Q: What does r2SCAN give for InZn₃Se₃S (space group P4/mmm) (remark: doubtful: the cell and its end members may not have kept one structure)?
A: The enthalpy of mixing ΔH_mix from the Pm-3m end members In₄Se₃S and Zn₄Se₃S is -7.049 meV atom⁻¹.